Simulation summary

r2SCAN predicts that BaZn(CO<sub>3</sub>)F<sub>2</sub> (space group P6<sub>3</sub>/m, No. 176) has a density of 4.99 g/cm^3, an energy relative to competing phases of -21 meV/atom and an E<sub>coh</sub> of 5.25 eV/atom.
optB86b-vdW gives InAsTe<sub>3</sub> (space group R3m, No. 160) a density of 6.48 g/cm^3 and an energy relative to competing phases of 21 meV/atom.
r2SCAN gives ordered Sn<sub>0.5</sub>Ge<sub>0.5</sub>O<sub>2</sub> (space group I-4, No. 82) a density of 3.76 g/cm^3, an energy relative to competing phases of 260 meV/atom and an E<sub>coh</sub> of 4.67 eV/atom.
r2SCAN gives NaSm2Rh2 (space group Immm) a density of 7.90 g/cm^3, an energy relative to competing phases of 174 meV/atom and a Fermi-level density of states of 0.37 per eV per atom.
r2SCAN gives stannite copper cadmium tin sulfide a density of 4.75 g/cm^3 and an energy relative to competing phases of 6 meV/atom. Measurements on it find a density of 4.75 g/cm³ (tetragonal, experimental).
r2SCAN gives CuIn<sub>3</sub>P<sub>2</sub>S<sub>2</sub> (space group P-4m2, No. 115) a density of 4.73 g/cm^3, an energy relative to competing phases of 15 meV/atom and an E<sub>coh</sub> of 3.47 eV/atom.
r2SCAN predicts that NaMn7O12 (space group Im-3) has a density of 5.13 g/cm^3, an energy relative to competing phases of 8 meV/atom, an E<sub>coh</sub> of 4.96 eV/atom and a Fermi-level density of states of 0.20 per eV per atom.
r2SCAN gives LaRhIn (space group P-62m) (no spin) a density of 8.49 g/cm^3, an E<sub>coh</sub> of 4.73 eV/atom and a Fermi-level density of states of 0.777 per eV per atom.
rev-vdW-DF2 predicts that LaSnBi (space group Cmcm) has a density of 8.36 g/cm^3, an energy relative to competing phases of 3 meV/atom and a Fermi-level density of states of 0.40 per eV per atom.
r2SCAN predicts that ZrFe<sub>5</sub>Si<sub>3</sub> (zirconium iron silicide) (space group P6<sub>3</sub>/m, No. 176) has a density of 6.44 g/cm^3, an energy relative to competing phases of 69 meV/atom, an E<sub>coh</sub> of 5.12 eV/atom and a Fermi-level density of states of 0.59 per eV per atom.
r2SCAN gives Mn<sub>2</sub>CoGe (manganese cobalt germanide) (space group I-4m2, No. 119) a density of 8.05 g/cm^3, an energy relative to competing phases of 80 meV/atom, an E<sub>coh</sub> of 3.91 eV/atom and a Fermi-level density of states of 0.24 per eV per atom.
r2SCAN predicts that ordered Hf<sub>0.25</sub>Ti<sub>0.75</sub> (space group P6<sub>3</sub>/mmc, No. 194) has a density of 7.17 g/cm^3, an energy relative to competing phases of 45 meV/atom and a Fermi-level density of states of 0.88 per eV per atom.